Calculated properties

r2SCAN+rVV10 gives one CO2 molecule on free-standing monolayer h-BN with a 16-atom hole (four rings, fused as in pyrene) whose 10 rim atoms each carry one H (the relaxed defect's two sides differ, and one is called the upper, in its physisorption well on the upper side) a height of its centre of mass above the sheet's mid-plane of 1.05 Å, a centre-of-mass distance from the centre of the defect measured parallel to the sheet of 0.13 Å, an acute inclination of the molecular axis to the sheet normal of 46 °, a q_Bader(molecule) of -0.01 e, a distance between the closest pair of molecule C and sheet H atoms of 2.97 Å and a distance between the closest pair of molecule O and sheet H atoms of 2.93 Å.